Computed values

compound	space group	method	direct absorption onset at α = 1 μm⁻¹ [eV]	calculated absorption edge offset above E_g [eV]	direct absorption onset at α = 10 μm⁻¹ [eV]	absorption coefficient at 589 nm from direct transitions [per μm]	η_max of an ideal 0.5 μm thick solar cell (direct transitions only) [%]
BaSbAsO6	P312, No. 149	r2SCAN shifted to the HSE06 gap	5.56	0.57	5.89	0.00	0.0